Computed values

Calculations on NaTl2TaSe4 [I-42m] with DFT (r2SCAN) (remark: doubtful) yield a hole effective mass mh* harmonically averaged over directions of 0.884 m_0.

Calculations on orthorhombic AgCNTe [Pnnm] with HLE17 yield a hole effective mass mh* harmonically averaged over directions of 0.639 m_0 and a median optical transition energy of 5.956 eV.